First-principles data

Within HSE06 on r2SCAN geometries, an O atom (bonded to 2 In, 1 Ga and 1 Zn; to 2 In and 1 Ga without the defect; 3.28 Å from the defect) at interstitial H (charge +1; as a hydroxyl; nearest metals Zn at 2.3 Å, Zn at 2.3 Å, In at 2.6 Å, In at 2.9 Å and In at 3.0 Å) in amorphous 3:1:2 indium-gallium-zinc oxide (remark: such values missed their lab check; a learned potential made the glass) is found to have a ¹⁷O QCC (C_Q) of 2.20 MHz.

An O atom (of a hydroxyl; neighbours Zn at 1.99 Å (which has 4 O), Zn at 2.04 Å (6 O), In at 2.15 Å (6 O); H at 1.007 Å; 1.01 Å from the defect) at interstitial H (charge +1; as a hydroxyl; nearest metals Zn at 2.3 Å, Zn at 2.3 Å, Zn at 2.6 Å, Zn at 2.6 Å and In at 2.8 Å) in a-InGaZnO4 was studied in LAK on r2SCAN geometries (remark: such values missed their lab check; a learned potential made the glass), where its ¹⁷O QCC (C_Q) equals -4.55 MHz and its electric field gradient asymmetry parameter equals 0.26.

Within r2SCAN on PBEsol geometries, randomly distributed Zr vacancies in zirconium silicide ZrSi2 (Cmcm, orthorhombic) (11.8 per 100 lattice sites, or 35% of the Zr sites) (remark: many defects may have changed form on relaxing; a cell changed shape, which a film might not allow) is found to have an estimated relative weight of Zr states in the Fermi-level PDOS of 52 % and an estimated relative weight of Si states in the Fermi-level PDOS of 48 %.

Within rev-vdW-DF2, an adlayer of atomic Ni on Ni-terminated δ-Ni2Si(100) (axes b < a < c) (1.05 nm² cell) (remark: the surface itself rearranges; lies above a mixture of thinner and denser layers in rev-vdW-DF2) is found to have a work function at a coverage of 19.1 per nm² of 4.98 eV and a mean Bader partial charge summed over each adsorbate, at 19.1 adsorbates per square nanometer of -0.09 e.

Within PBEsol ΔSCF on r2SCAN+rVV10 geometries, an N atom (in C8H18MoN2; bonded to C and Mo; accepting an H bond from O; one of 2 alike) of the adsorbed product of the step O-Mo(NtBu)2(NMe2)* + H → O-Mo(NtBu)2* + HNMe2 (earlier: Mo(NtBu)2(NMe2)2 binds at O-H and loses NMe2 as HNMe2) on hydroxylated α-cristobalite SiO2(101) (single silanols, 4.9 OH/nm²) (coverage 0.61 per nm²) (remark: not checked against measurements; the product may have lower forms) is found to have a core-level N 1s binding-energy shift (relative to N bonded to C and Mo in gaseous Mo(NtBu)2(NMe2)2) of 0.77 eV.

the reaction SiBr3* → SiBr2* + Br* on Mo(111) was studied in RPBE//rev-vdW-DF2 (remark: not checked against measurements), where its ΔrE for separately adsorbed species equals -0.90 eV.

Within r2SCAN meta-GGA, Te substituting for Si at the Lomer dislocation in Si (Fd-3m, cubic) (Burgers vector 1/2⟨110⟩, line along ⟨110⟩, glide plane (001), core structure: 5/7 ring, one defect per 15.4 Å of line) (remark: the crystal between the cell's cores is strongly sheared) is found to have a shortest interatomic distance from Te in the bulk crystal (charge state +2) of 2.63 Å and a Löwdin atomic charge on Te in the bulk (q = +2) of 0.43 e.

Within CCSD(T)//PBE0-D3(BJ), the gas-phase reaction SnMe3(NMe2) → SnMe2(NMe2) + Me is found to have a bond-breaking enthalpy at 298 K of 278.2 kJ mol⁻¹.

Within RPBE at r2SCAN's lattice, the complex formed by a boron substitutional on silicon and a silicon-site vacancy in zinc-blende Si0.5Ge0.5 (F-43m, cubic) (an ordered alloy, charge -1, Cs symmetry, local vibrational mode: the 3rd highest of 3, mainly a stretch of Ge-B) (remark: another spin is lower in r2SCAN) is found to have a harmonic wavenumber for a supercell of 64 lattice sites with single-k-point sampling of 503 1/cm.

a single Mo adatom on Ta(110) with In in a quarter of its top layer was studied in RPBE (remark: the same calculation in r2SCAN+rVV10 missed its lab check on metal adatoms; the added element's arrangement is assumed), where its ΔE_ads from the free atom (negative = exothermic) equals -4.163 eV.

The reaction HfCl4 → HfCl3* + Cl* at a full inhibitor layer of bis(dimethylamino)dimethylsilane (bound by SiMe2(NMe2)2 → SiC6H17N2* + ½ H2; 1.2 per nm²) on clean Pt(111) surface (1.67 nm² cell) was studied in r2SCAN+rVV10 (remark: not checked against measurements), where its ΔETS (vs. separated reactants) equals -2.36 eV, its energy barrier with respect to the adsorbed state equals 0.47 eV, its change in transition-state energy on inhibition, inhibited minus uninhibited, most favourable site on each surface equals -0.68 eV and its ΔE, separated reactants → adsorbed products equals -2.46 eV.

one Pd atom on free-standing single-layer h-BN with one missing B atom, under 4% biaxial tensile strain (at the transition state for passing through) was studied in r2SCAN+rVV10, where its normal distance to the central plane of the 2D layer equals 0.00 Å, its electrons lost by Pd according to Bader charge analysis equals 0.81 e, its Hirshfeld spin population of Pd, N↑ − N↓ equals 0.43 Bohr magnetons, its total magnetisation equals 1 Bohr magnetons, its minimum Pd–N distance equals 1.88 Å and its sheet deformation energy equals 0.58 eV.

Within r2SCAN+rVV10, one Ti atom on free-standing pristine monolayer h-BN (remark: this method missed its lab check) is found to have an E_ads at the most favorable site, referenced to the isolated atom, positive for binding of 0.84 eV, an ETS (through-sheet penetration, free atom = 0) of 3.82 eV, an energy at the most stable site relative to bulk Ti of 4.04 eV and an energy relative to bulk Ti at the transition state for passing through of 8.69 eV.

aqueous-phase scission of the indium–oxygen bond in In(OH)2(H2O)-OIn(OH)2(H2O) (a molecular model for In2O3) by HF (3 further explicit waters, etchant at 1 mol/L, a path on which the metal first binds the new group) was studied in r2SCAN-D4/SMD//B3LYP-D4 (remark: this method missed its lab check; the change with temperature is unreliable; the metal has fewer neighbors than in many solids, so may react far more easily than its film; the metal may hold too few waters; ωB97M-V's barriers on metals are below measured ones; forms with a further bridge, which can be much lower, were left out), where its log10(k_Eyring/s⁻¹) per bond at 80 °C with 1 mol/L etchant equals 4.2.

the gas-phase reaction P(iBu)3 → PH(iBu)2 + Me2C=CH2 was studied in ωB97M-V//PBE0-D3(BJ) (remark: not checked against measurements), where its ΔH_298K for the reaction equals 96.9 kJ mol⁻¹, its reaction free energy at 298 K and 1 bar equals 41 kJ mol⁻¹, its reaction free energy at 500 K and 1 bar equals 0.0 kJ mol⁻¹ and its reaction free energy at 700 K and 1 bar equals -41 kJ mol⁻¹.

gaseous Zn(dmae)2 (name: bis(2-dimethylaminoethoxo)zinc) was studied in ωB97M-V//ωB97X-D3(BJ), where its energy of the rearranged cation relative to the cation at the neutral geometry equals -0.74 eV.

ZrO2 in the antipolar Pbca structure with a cation-site Ce doping level of 6.25% (clamped to the polar phase's (111) plane at +3% biaxial strain, in its own lowest orientation, one quasi-random Zr30Ce2O64 cell) was studied in DFT (PBEsol) (remark: not checked against measurements), where its shortest axis of the pseudocubic unit cell equals 5.129 Å, its intermediate-length cell edge in the pseudocubic setting equals 5.149 Å and its maximum pseudocubic lattice parameter equals 5.325 Å.

An In atom (bonded to 5 O at 2.06 to 2.24 Å) in In-Ga-O in the amorphous phase (In:Ga at. ratio 3:1) (defect-free, quenched sample 2) was studied in HSE06 on r2SCAN geometries (remark: such values missed their lab check, which had only other elements; a learned potential made the glass), where its ¹¹⁵In nuclear quadrupole coupling constant (C_Q) equals -152 MHz.

the gas-phase dissociation EtC≡CEt → CH3CH2CCCH2CH2 + H (parent molecule: 3-hexyne) was studied in B2GP-PLYP-D3(BJ)//ωB97X-D3(BJ) (remark: not checked against measurements), where its BDE(0 K) equals 4.24 eV.

Interstitial tantalum in 4H-CSi (P6_3mc, hexagonal) (net spin 0 μB at charge +1 and 1 μB at charge 0) was studied in HSE06 hybrid DFT, where its (1+/0) CTL above the VBM equals 2.35 eV and its (1+/0) CTL below the CBM equals 0.79 eV.

gaseous Se(NH2)(NEtMe)⁺ (doublet, cation of: amido(ethylmethylamido)selenium) was studied in ωB97X-D3(BJ) (remark: the ion is at best metastable), where its minimum Se–N distance between central atom and ligand equals 1.779 Å, its longest Se–N distance from the central atom to a ligand equals 1.794 Å and its nitrogen–selenium–nitrogen angle equals 100 deg.

Within HSE06 hybrid DFT, Ca-Sn co-doped wurtzite AlN with 16.7% Ca and 16.7% Sn on the cation sites (stress-free, one quasi-random Al32Ca8Sn8N48 cell, single domain) (remark: the same calculation in r2SCAN+rVV10 missed its lab check) is found to have a d33 of 7.8 pm/V, a d31 of -3.5 pm/V, a d15 of -4.5 pm/V and an effective thin-film piezoelectric constant d33,f, clamped in plane, along c of 5.08 pm/V.

Within LAK on r2SCAN geometries, an O atom (of a hydroxyl; neighbours In at 2.14 Å (which has 6 O), In at 2.19 Å (6 O), In at 2.39 Å (6 O); H at 0.989 Å; 0.99 Å from the defect) at an O vacancy holding two H (charge +2; as one H on metal and a hydroxyl; the missing O was bonded to 4 In; nearest metals In at 2.0 Å, In at 2.1 Å, In at 2.4 Å, In at 2.6 Å and In at 3.5 Å) in In-Zn-O in the amorphous phase (In:Zn at. ratio 1:1) (remark: such values missed their lab check; a learned potential made the glass) is found to have a ¹⁷O QCC (C_Q) of -5.02 MHz and an electric field gradient asymmetry parameter of 0.57.

TiF on Si/Ti-terminated Ti5Si3(0001) was studied in rev-vdW-DF2, where its minimum Ti(ads)-Ti(surf) bond distance equals 2.52 Å, its shortest Ti–Si bond length between adsorbate and surface equals 2.61 Å, its shortest F–Ti bond length between adsorbate and surface equals 2.03 Å and its internal Ti-F bond length of the adsorbate equals 2.01 Å.